Simulation summary

CdHg<sub>7</sub>Te<sub>8</sub> (space group C2/m), P = 2 GPa
functional: DFT-PBEsol
electronic density of states near the Fermi level (within about 0.4 eV): 0.476 states/eV per atom

ZrCo<sub>6</sub>Si<sub>6</sub> (space group P6/mmm), +1.12% [1-100]/[0001] shear strain
functional: DFT-PBEsol
electronic density of states near the Fermi level (within about 0.4 eV): 0.642 states/eV per atom
strain energy E<sub>s</sub>: 0.586 meV atom⁻¹
shear stress σ<sub>s</sub>: 1.433 GPa

GeCoSi (space group Pnma)
functional: DFT (r2SCAN)
electronic density of states near the Fermi level (within about 0.4 eV): 0.504 states/eV per atom

PbTa<sub>5</sub>C<sub>3</sub>Ge<sub>3</sub> (space group P3m1)
functional: WC
electronic density of states near the Fermi level (within about 0.4 eV): 0.593 states/eV per atom

Co<sub>2</sub>Pt<sub>2</sub>Ni<sub>3</sub>Al<sub>7</sub> (space group P4/mmm), constrained to the Ir<sub>2</sub>Pt<sub>2</sub>Ni<sub>3</sub>Al<sub>7</sub> lattice
functional: r2SCAN+rVV10
electronic density of states near the Fermi level (within about 0.4 eV): 0.455 states/eV per atom

ZrSn<sub>3</sub>S<sub>7</sub>Te (space group P3m1)
functional: r2SCAN+rVV10
electronic density of states near the Fermi level (within about 0.4 eV): 0.163 states/eV per atom

Zr<sub>2</sub>VCo<sub>2</sub>Cu (space group P-1)
functional: DFT-PBEsol
electronic density of states near the Fermi level (within about 0.4 eV): 1.088 states/eV per atom
energy relative to the ordered C2/m structure: -0.146 meV atom⁻¹

Sn3Pt2Se10 (space group P-3m1), +2% biaxial strain in the (0001) plane
functional: mBEEF
electronic density of states near the Fermi level (within about 0.4 eV): 0.118 states/eV per atom

C12H12Br2Cl2AuN2 (space group P-1), -1.2% strain applied along the [100] axis
functional: BEEF-vdW
electronic density of states near the Fermi level (within about 0.4 eV): 0.091 states/eV per atom

Nb<sub>2</sub>MoReSe<sub>8</sub> (space group P3m1)
functional: MS0
electronic density of states near the Fermi level (within about 0.4 eV): 0.508 states/eV per atom

Ce2PdIn8 (space group P4/mmm), +3% uniaxial strain along [100]
functional: PBEsol+SOC
electronic density of states near the Fermi level (within about 0.4 eV): 1.536 states/eV per atom
maximum spin magnetic moment on a single atom: 0.487 μB
maximum on-site orbital magnetic moment (absolute value): 0.386 μB

NpAlGa (space group P6/mmm), +2.4% biaxial strain in the (0001) plane
functional: DFT-PBEsol
electronic density of states near the Fermi level (within about 0.4 eV): 1.551 states/eV per atom
spin polarisation in the vicinity of the Fermi level: 39.62 %
maximum spin magnetic moment on a single atom: 3.285 μB
⟨σ<sub>∥</sub>⟩ (tension positive): 3.990 GPa

PdAg3Au3In5 (space group P3m1)
functional: DFT (LDA)
electronic density of states near the Fermi level (within about 0.4 eV): 0.391 states/eV per atom

MgPd<sub>2</sub>Zn (space group P4/mmm), P4/mmm-ordered, unlike-pair fraction 33%
functional: hybrid DFT (HSE06)
remark: doubtful: the k-mesh, or the interpolation on it, may be too coarse
electronic density of states near the Fermi level (within about 0.4 eV): 0.286 states/eV per atom

Ag<sub>2</sub>GeSSe<sub>2</sub> (space group Cmc2<sub>1</sub>), -1.2% biaxial strain parallel to (001)
functional: DFT-PBEsol
electronic density of states near the Fermi level (within about 0.4 eV): 0.100 states/eV per atom
strain energy E<sub>s</sub>: 1.909 meV atom⁻¹
⟨σ<sub>∥</sub>⟩ (tension positive): -1.027 GPa

AgAuCu3In (space group P-3m1), P-3m1 order with 100% unlike pairs
functional: DFT (r2SCAN)
electronic density of states near the Fermi level (within about 0.4 eV): 0.286 states/eV per atom
energy relative to the ordered P3m1 structure: 4.168 meV atom⁻¹